crystal, case, method, remark, Hf-F distance at the transition state (a bond that the reaction forms) [Å], O-H distance at the transition state (a bond that the reaction forms) [Å], N-H distance at the transition state (a bond that the reaction forms) [Å], fluorine–hydrogen separation in the transition state for the bond that breaks [Å], oxygen–hydrogen separation in the transition state for the bond that breaks [Å], hafnium–nitrogen separation in the transition state for the bond that breaks [Å]
"NH₂/NH-terminated β-Si₃N₄(0001) (6.0 NH₂/nm², 6.0 NH/nm²)", "etch step (*N)2(*NH)Hf(NH2) + HF(g) + H2O(g) → (*N)2(*NH)HfF + H2O(g) + NH3(g) (HF replacing NH2, with H2O as the proton's relay; Hf in place of the reacting Si atom; the site also has a dative bond to *NH), 1.50 nm² cell", r²SCAN+rVV10, the saddle covers only a later part of the step; the saddle may be that of another motion, 2.00, 0.97, 1.02, 1.84, 2.29, 3.38